Computed values

Crystal, Space group, Functional, Hole mass (at 3° from the normal to the bc plane) [m_e], Hole mass (along b) [m_e], Hole mass (at 3° from c) [m_e]
C14H20Br3IN2, C2/c, r2SCAN+rVV10, 18, 33, 47